## Cs3CdCl5 (I4/mcm), neutral Cl vacancy (6-fold site), 36-atom cell
HSE06 hybrid DFT results
calculated widest band gap in the vicinity of the Fermi level: 2.267 eV
calculated gap between the highest occupied and lowest unoccupied levels: 1.540 eV
net spin magnetic moment per cell: 1 μB
maximum local spin moment: 0.169 μB

## IrPtCuAl (F-43m, No. 216)
r2SCAN+rVV10 results
remark: doubtful
density of states within about 0.4 eV of the Fermi energy: 0.372 states/eV per atom